Simulation summary

- orthorhombic YNi4Si [Cmmm]: r2SCAN interband ε2 (0.5 eV) 99, interband ε2 (0.75 eV) 63, interband ε2 (1 eV) 42, interband ε2 (1.25 eV) 33, interband ε2 (1.5 eV) 24, interband ε2 (2 eV) 16